Calculated properties

Compound; Case; Functional; Remark; Isotropic component of the aluminum-27 hyperfine interaction [MHz]; ²⁷Al dipolar hyperfine coupling b (A_∥ = a_iso + 2b) [MHz]
aluminum nitride; carbon at the nitrogen position, charge +2, spin 1/2, about Cs symmetry, nucleus: Al with 3 N at 1.84 to 1.89 Å and 1 C at 2.30 Å, 2.3 Å from the atom with the most spin, mean of 2 alike; DD-PBE0 on HSE06 geometries; "this charge is never the stable one; the ground state is unsure; the isotropic part lacks core polarization"; 25.5; 8.32
alpha-alumina; iron at the aluminum position, charge +2, spin 3/2, about C3 symmetry, nucleus: Al with 6 O at 1.82 to 2.03 Å, 2.68 Å from the atom with the most spin; HSE06; the isotropic part lacks core polarization; 1.75; 1.10